Compound; System; Functional; Remark; Result
Ge(100) 2×1 with both atoms of every dimer bearing one Br; "etch step (*Ge)GeBr3 + F(g) → *Ge• + GeBr3F(g) (F• breaking the last Ge-Ge back bond; once the site has reacted with 2 Br2), A = 1.28 nm² per surface cell"; RPBE//r2SCAN+rVV10; "r2SCAN+rVV10 missed its lab check on barriers; includes the strain of a crowded layer; semilocal DFT tends to lower or remove radicals' barriers"; "intrinsic barrier from the adsorbed state 0.08 eV; saddle-point energy relative to the separated reactants -0.86 eV"
amorphous SiO2 with 4.1 OH per nm²; "reaction O-H* + O-Al(OMe)2* → (O)2Al(OMe)* + MeOH (later ligand exchange; following O-H* + Al(OMe)3 → O-Al(OMe)2* + MeOH; the grafted Al is bonded to one O and one OH of the surface), 1.45 nm² cell"; RPBE//r2SCAN+rVV10; "r2SCAN+rVV10 missed its lab check on barriers; one patch of a glass that a learned potential made"; "energy barrier 0.10 eV; back-reaction barrier from the surface-bound products 0.26 eV; maximum rise in energy from any state to a later one on the full reaction and desorption profile 1.35 eV"